Simulation summary

formula	space group	theory	remark	mixing energy relative to SrFeSn3 and SrPtSn3 in the I4mm structure [meV atom⁻¹]
FePtSn6Sr2	No. 38	r²SCAN	doubtful: it includes the strain energy of another functional's geometry	26.87